Simulation summary

With rVV10, we obtain for a Sb atom occupying a Te lattice site (site 2 of 4) in ZrHf4Se6Te4 (P3m1, no. 156) (1 out of 12) a substitution energy of 1.36 eV. Calculations on a S atom occupying a N lattice site (site 2 of 5) in cesium strontium nitride CsSrN9 (C2/c, no. 15) (1 out of 36) with r2SCAN meta-GGA yield a substitution energy of 0.82 eV. Calculations on a W atom occupying a Mo lattice site in wolframite-type MoZnO4 (1 out of 4) with r2SCAN meta-GGA yield a computed widest gap near the Fermi level of 2.644 eV and a computed gap between filled and empty levels of 2.644 eV. In the lab, undoped MoZnO4 (wolframite, P2/c) shows a band gap of 3.22 eV. With MS0, we obtain for a (11-20)-oriented surface of calcium magnesium sulfide Ca2MgS3 (P-3m1, no. 164) (thickness t = 9.7 Å) an ionization energy of 4.65 eV.